crystal & space group & theory & remark & formation energy referenced to the Pmn21 phases of Cd4OS3 and Cd4OSe3 [meV atom⁻¹] \\
\hline
Cd4OSe2S & Pc, #7 & B1WC & doubtful: it includes the strain energy of another functional's geometry & -0.396 \\
Cd8O2Se5S & P1 & WC & doubtful: it includes the strain energy of another functional's geometry & 0.447 \\